Ca₂GeO₄ [Cmc2₁]; r2SCAN0; formation enthalpy -2.6 eV per atom
strontium iron oxide (Sr₃Fe₂O₅) [Immm]; Meep, on r2SCAN with the gap of HSE06; extinction ratio of the wire-grid polariser at a wavelength of 248 nm 27.5 dB; transmission of the wire grid at 248 nm 47 %
titanium zinc nitride (Ti₂ZnN) [Cmcm], (150) surface; r2SCAN+rVV10; workfunction 3.8 eV
Mg4ZnO5 [C2/m]; r2SCAN, under hydrostatic pressure; bulk modulus K under hydrostatic loading 171 GPa
Ag₂MgSiSe₄ [Pc]; r2SCAN+rVV10; formation enthalpy -0.6 eV per atom
SmCu2Si2 [I4/mmm]; r2SCAN; λ × mean-squared phonon energy 164 meV²; r2SCAN logarithmically averaged phonon energy ħω_log, with the spin-orbit coupling correction if any 20.2 meV
titanium vanadium carbide (TiVC₂) [R-3m]; r2SCAN; net magnetization 0.0 μB per atom
Cd₄SeS₃ [P-43m]; r2SCAN+rVV10; formation enthalpy -0.8 eV per atom